First-principles data

Q: What does DFT-HSE06 give for a (10-10) slab of MgHf<sub>2</sub>Ni<sub>4</sub>Al (P-3m1) (3.6 Å thick) (remark: doubtful: it includes the strain energy of another functional's geometry)?
A: The surface energy per unit area is 2.47 J m⁻².

Task: estimate the PET-OMat-S (machine-learned potential) result for HfW<sub>3</sub>N<sub>2</sub> (P4mm).
Answer: C44 121.6 GPa and Voigt-Reuss-Hill Poisson ratio ν<sub>VRH</sub> 0.301

Q: What does DFT-PBEsol give for a (11-20) film of HgZnS2 (about 8 Å thick (on the ordered crystal's own axes), with Se for the outermost S)?
A: The VBM depth below vacuum is 5.72 eV.

Q: What does r2SCAN+rVV10 give for Bi<sub>2</sub>Sb<sub>2</sub>STe<sub>5</sub> (P2/m) (remark: doubtful: it includes the strain energy of another functional's geometry)?
A: The formation energy per atom is -0.22 eV atom⁻¹.

Task: estimate the vdW-DF-cx result for Mn2CoAl (F-43m) (remark: doubtful: the moment doesn't fit the electron count, so bands are partly filled on this k-mesh).
Answer: largest on-site spin moment 3.126 μ_B

Q: What does optB88-vdW give for BaZnSe<sub>2</sub> (P4<sub>2</sub>/m)?
A: The atomic volume is 35.3 Å3/atom.

Task: estimate the DFT-PBEsol result for a (110) slab of LaPdGa<sub>4</sub> (Cmcm) (4.2 Å thick).
Answer: surface energy per unit area 1.15 J m⁻²

Task: estimate the DFT-r2SCAN result for a neutral vacancy on the O sublattice (5-fold site) in Sr2PbO4-type cadmium orthostannate (cell size N<sub>atoms</sub> = 28).
Answer: mean outward relaxation of the nearest neighbours around the defect -0.046 Å and maximum host-atom displacement Δr<sub>max</sub> 0.113 Å

Task: estimate the DFT-PBEsol result for P replacing O in Li<sub>5</sub>AuO<sub>4</sub> (C2/m) (1 in every 16 substituted).
Answer: energy of substitution 5.22 eV

Q: What does HISS give for the (100) surface of Sr2Cu3O5 (Cmmm) (3.9 Å film)?
A: The DOS within ~0.2 eV of E<sub>F</sub> is 0.329 states/eV per atom.

Q: What does DFT-r2SCAN give for Sc replacing Zn in zinc aluminate spinel (Fd-3m) (1 in every 8 substituted)?
A: The energy of substitution is -0.88 eV.

Q: What does DFT-HSE06 give for a (110) slab of Ti<sub>4</sub>Rh<sub>5</sub>Al (P4/mmm) (6.2 Å thick) (remark: doubtful: it includes the strain energy of another functional's geometry)?
A: The surface energy per unit area is 2.14 J m⁻².